Calculated properties

| compound | space group | case | theory | result |
|---|---|---|---|---|
| Mg4IrCu | I422 | - | BEEF-vdW | electronic DOS in a window of about ±0.2 eV centered on the Fermi energy 0.238 states/eV per atom; direction-averaged Drude plasma frequency 2.568 eV; unscreened plasma energy in the basal plane 2.626 eV; intraband plasma energy for polarisation parallel to the c axis 2.447 eV; ρ × λ (directional average) 38.97 10⁻¹⁶ Ω m²; ab-plane ρ × λ 34.89 10⁻¹⁶ Ω m² |
| Hf2LiIn | P4/mmm, No. 123 | - | HISS | electronic DOS in a window of about ±0.2 eV centered on the Fermi energy 0.363 states/eV per atom; average electron speed at the Fermi level 3.841 10⁵ m/s; Hill shear modulus 45.74 GPa; Young's modulus (Voigt–Reuss–Hill average) 117.8 GPa; elastic stiffness c11 124.6 GPa; elastic stiffness c12 67.63 GPa |
| SnSi2 | Imma, No. 74 | under 0.5 GPa pressure | revTPSS | electronic DOS in a window of about ±0.2 eV centered on the Fermi energy 0.119 states/eV per atom |
| HfTa2Ru3 | P4/mmm | on the lattice of HfZr2Ru3 | HSE06 hybrid DFT | electronic DOS in a window of about ±0.2 eV centered on the Fermi energy 0.903 states/eV per atom |
| HfScSi | Ima2, No. 46 | - | BEEF-vdW | electronic DOS in a window of about ±0.2 eV centered on the Fermi energy 1.138 states/eV per atom |
| TiPt6Pd | P4/mmm | at 10 GPa | DFT (PBEsol) | electronic DOS in a window of about ±0.2 eV centered on the Fermi energy 0.871 states/eV per atom |
| PrNiSi | P4/nmm, No. 129 | - | PBEsol+SOC | electronic DOS in a window of about ±0.2 eV centered on the Fermi energy 2.471 states/eV per atom; maximum local spin moment 1.918 μB; maximum absolute local orbital moment 1.463 μB |
| V3Pb | Cmcm, No. 63 | - | r2SCAN meta-GGA | electronic DOS in a window of about ±0.2 eV centered on the Fermi energy 0.883 states/eV per atom |
| Y2AuZn | P4/mmm, No. 123 | - | rMS-RPBEl | electronic DOS in a window of about ±0.2 eV centered on the Fermi energy 0.641 states/eV per atom; average electron speed at the Fermi level 4.259 10⁵ m/s |
| Ta2NbIr | Fm-3m | - | TPSS | electronic DOS in a window of about ±0.2 eV centered on the Fermi energy 0.444 states/eV per atom; average electron speed at the Fermi level 3.471 10⁵ m/s |
| Mg3TaIr4 | P4/mmm, No. 123 | - | DFT-LDA | electronic DOS in a window of about ±0.2 eV centered on the Fermi energy 0.208 states/eV per atom |
| LuZrTi2P2 | I4mm, No. 107 | ε_biax = +1.5% in the (001) plane | r2SCAN meta-GGA | electronic DOS in a window of about ±0.2 eV centered on the Fermi energy 0.725 states/eV per atom; strain energy 6.665 meV per atom; average in-plane stress (tensile positive) 3.956 GPa |
| V4WRu | Cmmm, No. 65 | ε_biax = -3% in the (001) plane | DFT (PBEsol) | electronic DOS in a window of about ±0.2 eV centered on the Fermi energy 0.497 states/eV per atom; strain energy 32.92 meV per atom; average in-plane stress (tensile positive) -13.91 GPa |
| CaAu2AgZn2 | P-3m1, No. 164 | - | rSCAN | electronic DOS in a window of about ±0.2 eV centered on the Fermi energy 0.322 states/eV per atom |
| HfAuAg | I4mm, No. 107 | - | AM05 | electronic DOS in a window of about ±0.2 eV centered on the Fermi energy 0.508 states/eV per atom; average electron speed at the Fermi level 2.349 10⁵ m/s |
| Ti4W | R-3m, No. 166 | - | DFT-LDA | electronic DOS in a window of about ±0.2 eV centered on the Fermi energy 1.343 states/eV per atom |